CoMnFe2O6 in Ibca; r2SCAN+U; formation enthalpy: -1.6 eV atom⁻¹
Ba2ZnIrO6 in Fm-3m; r²SCAN; theoretical energy gap: 0.7 eV
Ba2Ca5LaRu in Cmcm; r²SCAN; net magnetic moment μ: 0.0 μ_B/atom
LiAlS2 in I-42d; HSE; theoretical energy gap: 4.5 eV